Simulation summary

compound	symmetry	theory	remark	formation energy per atom [eV per atom]
Al₅Mo	#150	DFT (LDA)	doubtful: it includes the strain energy of another functional's geometry	-0.24
Hg₃Cd₃Se₅Te	#156	MACE-MPA-0 (machine-learned potential)	-	-0.41
Co₄WV₃Ge₄	#6	DFT-r2SCAN	-	-0.17
Mg4LaAl3	P4/mmm	PET-OMat-S (machine-learned potential)	-	-0.12
CuCdGe₂P₃As	#1	DFT-HSE06	doubtful: it includes the strain energy of another functional's geometry	-0.04
In₈Al₂P₈BiSb	#6	PET-MAD-S 1.6 (machine-learned potential)	-	-0.33
Al₆AgNi₃Pt₂	#38	rev-vdW-DF2	doubtful: it includes the strain energy of another functional's geometry	-0.64
RbKZnTe	F-43m	DFT-HSE06	-	-0.59